Computed values

compound  symmetry  system  functional  result
tetragonal AgTi₂  I4/mmm  -1.5% uniaxial strain along [001]  WC  lowest ω_opt(Γ) (< 0 if imaginary) 140.8 cm-1
hexagonal Sr₃Na₃AsSb₂  P6̄2m  -  DFT-r2SCAN  lowest ω_opt(Γ) (< 0 if imaginary) 85.05 cm-1; one-third of the trace of the high-frequency dielectric tensor 7.698; n_avg (long-wavelength limit, mean over directions) 2.775
Be2CdHgS4  I-4  -  MACE-MPA-0+D3(BJ) (machine-learned potential)  lowest ω_opt(Γ) (< 0 if imaginary) 58.36 cm-1
W3In  Pm-3n  -  HSE12s  lowest ω_opt(Γ) (< 0 if imaginary) 79.06 cm-1
rhombohedral Bi₂Sn₂STe₄  R3m  -  r²SCAN+rVV10  lowest ω_opt(Γ) (< 0 if imaginary) 24.98 cm-1
monoclinic GaInSb₂  Cm  -  MACE-MPA-0 (machine-learned potential)  lowest ω_opt(Γ) (< 0 if imaginary) 39.79 cm-1
MoRuNiAl  F-43m  -  PET-OMat-S (machine-learned potential)  lowest ω_opt(Γ) (< 0 if imaginary) 109.4 cm-1
CsMg4PAs2  P4/mmm  -2% biaxial strain in the (100) plane  DFT-PBEsol  lowest ω_opt(Γ) (< 0 if imaginary) 49.45 cm-1